First-principles data

| compound | space group | system | method | mean density of states in a window of roughly ±0.4 eV centred on EF [states/eV per atom] |
|---|---|---|---|---|
| SrMg9Ag2 | P6/mmm | Pb substituting for Ag, 1 in 12 | DFT (r2SCAN) | 0.361 |
| Rh3CuAl2 | P4/mmm | - | DFT (r2SCAN) | 0.534 |